First-principles data

Ga$_{2}$In$_{2}$SSe$_{3}$ (P3m1, #156) | PBE+D3(BJ) | calculated widest gap near the Fermi level 0.408 eV | calculated gap between filled and empty levels 0.408 eV